First-principles data

crystal	space group	case	functional	remark	defect formation enthalpy ΔHf [eV]
Mg2Cd3ZnTe6	P-4m2	Cd_Mg (q = 0) defect, 24-atom cell, from the pure elements	HSE06	doubtful: it includes the strain energy of another functional's geometry	0.90
Cs2Li2ThSe4	C2/m	V_Cs (q = 0) defect, 27-atom cell, from the pure elements	PBEsol	-	3.34
Ga3Al4P2As5	R3m	Ga_i (q = 0) defect, 56-atom cell, from the pure elements	PBEsol	doubtful	2.61
FrBe2BO3F2	R32	V_O (q = 0) defect, 36-atom cell, from the pure elements	r2SCAN	-	7.35
Mg3Sn2ZnO6	Pm	V_Sn (q = 0) defect (site 1 of 2), 24-atom cell, from the pure elements	LDA	doubtful: it includes the strain energy of another functional's geometry	2.44
Al2Se3	P3m1	neutral Se vacancy (site 2 of 3), 45-atom cell, Se-rich	HSE06+D3(BJ)	doubtful: it includes the strain energy of another functional's geometry	4.07
Zr5C4N	Immm	V_Zr (q = 0) defect (site 3 of 3), 30-atom cell, from the pure elements	OFR2	doubtful: it includes the strain energy of another functional's geometry	7.59
MgY3Rh8	Cm	neutral Rh-on-Y antisite (next to 3 Mg, 12 Rh and 1 Y), 36-atom cell, from the pure elements	MACE-MPA-0 (machine-learned potential)	-	3.07
BaCaGa2Si2	P6_3/mmc	V_Si (q = 0) defect, 36-atom cell, from the pure elements	PET-OMat-S (machine-learned potential)	-	1.32
Y2ZnAl	Amm2	V_Zn (q = 0) defect, 24-atom cell, from the pure elements	r2SCAN+D3(BJ)	-	1.86
ordered Zr0.5Ti0.5As	R3m	As_Zr (q = 0) defect, 28-atom cell, from the pure elements	GAM	doubtful: it includes the strain energy of another functional's geometry	2.32
Cs2PdTeO6	P-3m1	V_Cs (q = 0) defect, 30-atom cell, from the pure elements	PBEsol	-	5.12
KAgCdS2	P2/c	S_i (q = 0) defect, 30-atom cell, from the pure elements	r2SCAN	-	0.65
PdSe6Cl2	P2_1/c	Cl_Pd (q = 0) defect, 36-atom cell, from the pure elements	MS-B86bl	doubtful: it includes the strain energy of another functional's geometry	2.45
Nb3Ru7Ir2	P-4m2	V_Nb (q = 0) defect (next to 4 Ir and 8 Ru), 48-atom cell, from the pure elements	r2SCAN+SOC	-	4.73
Na4TcO5	I4	neutral Na vacancy, 30-atom cell, from the pure elements	HSE06	doubtful: it includes the strain energy of another functional's geometry	1.55